Calculated properties

WSi2 in I4/mmm, Ti migration by the interstitial mechanism / r²SCAN (remark: not checked against measurements; may not be converged with the cell's size) / solution energy at the highest saddle point, relative to bulk Ti 7.78 eV
hexagonal titanium diboride in P6/mmm, W_i migration / optB86b-vdW on r²SCAN geometries (remark: not checked against measurements; may not be converged with the cell's size) / solution energy at the highest saddle point, relative to bulk W 14.43 eV
ZrB2 in P6/mmm, Al migration by the interstitial mechanism / PBEsol on r²SCAN geometries (remark: not checked against measurements; may not be converged with the cell's size; a lower path may be missing) / solution energy at the highest saddle point, relative to bulk Al 12.14 eV